DFT results

compound	symmetry	case	functional	remark	result
Cr interstitial within a freestanding 2H-MoS2 monolayer	-	-	r2SCAN+rVV10	the same atoms are lower as another defect; such values missed their lab check	transition level above valence band (+1/0) 0.26 eV; transition level below conduction band (+1/0) 1.50 eV; transition level relative to the vacuum level (+1/0) -5.90 eV; transition level above valence band (0/-1) 1.65 eV; transition level below conduction band (0/-1) 0.12 eV; transition level relative to the vacuum level (0/-1) -4.51 eV
polar orthorhombic (Pca21) ZrO2 with Ga on 12.5% of the cation sites and Ta on 12.5% of the cation sites	-	stress-free, one quasi-random Zr24Ga4Ta4O64 cell	r2SCAN+rVV10	not checked against measurements	lattice constant a 5.291 Å; lattice constant b 5.001 Å; lattice constant c 5.040 Å
aqueous cleavage of the B-N bond of B(OH)2-NHBH2 (a cluster model of boron nitride) by OH⁻	-	extra explicit waters: 3, etchant: 1 M, mechanism: associative	DLPNO-CCSD(T)/CBS//B3LYP-D4 plus ωB97M-V/SMD solvation	this method missed its lab check	Gibbs energy of the reactant complex relative to the separated reactants (25 °C) 3.8 kJ/mol; Gibbs energy of the first transition state relative to the separated reactants (B-O forms and H transfer, 25 °C) 50.6 kJ/mol; Gibbs energy of the intermediate relative to the separated reactants (adduct, 25 °C) -8.8 kJ/mol; Gibbs energy of the second transition state relative to the separated reactants (B-N breaks and H transfer, 25 °C) 78.7 kJ/mol; Gibbs energy of the product complex relative to the separated reactants (25 °C) -34.9 kJ/mol
indium gallium zinc oxide	P2/m, No. 10	Li-for-Zn substitution adjacent to a N-for-O substitution, Ga and Zn ordered in rows, charge +1, spin 1/2, on the O site with 2 Ga and 2 Zn at a mean 2.03 Å, about C1 symmetry, nucleus: Ga with 4 O at 1.87 to 2.06 Å and 1 N at 2.10 Å, 2.1 Å from the atom with the most spin	HSE06 hybrid DFT	this charge is never the stable one; the isotropic part lacks core polarization	principal ⁶⁹Ga hyperfine value (smallest in size) -3.15 MHz; principal ⁶⁹Ga hyperfine value (middle in size) -4.62 MHz; principal ⁶⁹Ga hyperfine value (largest in size) 19.8 MHz